r²SCAN predicts that a free-standing 0.58 nm diameter [110] nanowire of WSi2 (I4/mmm) (9 atoms per repeat, as W3Si6) (remark: partly reconstructed from the ideal cut; magnetic here, unlike the bulk, perhaps spuriously) has a mean relative bond-length change Δd/d0 on relaxing the ideal bulk-truncated structure of 2.6 % and a maximum transverse internuclear separation d_max in the wire of 5.2 Å. GGA-PBEsol gives a suspended 1.01 nm diameter [100]-oriented nanowire of Pt (Fm-3m) (21 atoms per repeat) a mean relative bond-length change Δd/d0 on relaxing the ideal bulk-truncated structure of -1.3 % and a maximum transverse internuclear separation d_max in the wire of 8.4 Å. r²SCAN gives a suspended 0.83 nm diameter [2-1-10]-oriented nanowire of molybdenum phosphide (MoP) (P-6m2) (12 atoms per repeat, as Mo6P6) (remark: magnetic here, unlike the bulk, perhaps spuriously) a mean relative bond-length change Δd/d0 on relaxing the ideal bulk-truncated structure of -1.6 % and a maximum transverse internuclear separation d_max in the wire of 7.8 Å. r²SCAN gives a suspended 2.12 nm diameter [2-1-10]-oriented nanowire of Os (P6₃/mmc) (69 atoms per repeat) a mean relative bond-length change Δd/d0 on relaxing the ideal bulk-truncated structure of -0.8 % and a maximum transverse internuclear separation d_max in the wire of 20.6 Å. GGA-PBEsol predicts that a suspended 0.86 nm diameter [10-10]-oriented nanowire of Co (P6₃/mmc) (24 atoms per repeat) has a mean relative bond-length change Δd/d0 on relaxing the ideal bulk-truncated structure of -1.7 % and a maximum transverse internuclear separation d_max in the wire of 7.4 Å. r²SCAN gives a free-standing 1.01 nm diameter [100] nanowire of W (Im-3m) (16 atoms per repeat) a mean relative bond-length change Δd/d0 on relaxing the ideal bulk-truncated structure of -2.2 % and a maximum transverse internuclear separation d_max in the wire of 9.0 Å.